| formula | space group | method | result |
|---|---|---|---|
| HgO2 | Pbca | r²SCAN+D4 | lowest optical vibration 6 cm⁻¹; highest vibration at Γ, with the longitudinal shift 850 cm⁻¹; total width of the hyperbolic ranges 148 cm⁻¹; lowest polar vibration 84 cm⁻¹ |
| orthorhombic ScTeCl | Cccm | r²SCAN+rVV10 | lowest optical vibration 53 cm⁻¹; highest vibration at Γ, with the longitudinal shift 316 cm⁻¹ |
| SrPd9Sb2P3 | P63/mmc | r2SCAN meta-GGA | lowest optical vibration 36 cm⁻¹; highest vibration at Γ, without the longitudinal shift 428 cm⁻¹; frequency of Sr in step with its own copies 43 cm⁻¹ |
| monoclinic divanadium pentoxide (V2O5) | C2 | r²SCAN+rVV10 | lowest optical vibration -149 cm⁻¹; highest vibration at Γ, with the longitudinal shift 1055 cm⁻¹ |